{"formula": "In3AlN2P2", "sg": "#6", "xc": "HSE06 hybrid DFT", "calculated VBM–CBM gap [eV]": 0.22}
{"formula": "W2MoS4Te2", "case": "atomically thin sheet", "xc": "HSEsol", "calculated max. energy gap near EF [eV]": 1.813, "calculated gap between the highest occupied and lowest unoccupied levels [eV]": 1.813}
{"formula": "BaOsF6", "sg": "#166", "xc": "r2SCAN+D3(BJ)-ATM", "calculated max. energy gap near EF [eV]": 2.174, "calculated gap between the highest occupied and lowest unoccupied levels [eV]": 0.630}
{"formula": "ordered Hf0.5Zr0.5Ge", "sg": "#26", "case": "Pb dopant on a Ge site (PbGe) (next to 2 Ge, 4 Hf and 3 Zr), 1 in 16", "xc": "N12", "DOS near EF (about ±0.4 eV) [states/eV per atom]": 0.327}
{"formula": "Pd2In3", "sg": "#164", "xc": "HSE12s", "DOS near EF (about ±0.4 eV) [states/eV per atom]": 0.237}
{"formula": "MgZn2Se2Te", "sg": "#44", "case": "Ag dopant on a Mg site (AgMg), 1 in 5", "xc": "HSE06 hybrid DFT", "length of lattice vector a [angstrom]": 4.080, "unit-cell edge length b [angstrom]": 12.73, "lattice parameter c [angstrom]": 6.028, "mean dopant-site bond length (CN = 4) [angstrom]": 2.686, "change in average atomic volume [%]": -0.368}
{"formula": "BaCuSeF", "sg": "#129", "measured": "band gap 3.0 eV (298 K, bulk sample, undoped)", "xc": "DFT-LDA", "calculated VBM–CBM gap [eV]": 1.26}
{"formula": "NiAsS", "sg": "P213", "case": "neutral S-on-Ni antisite, 24-atom cell, from the pure elements", "xc": "r2SCAN+rVV10", "remark": "doubtful: it includes the strain energy of another functional's geometry", "defect formation energy [eV]": 2.20}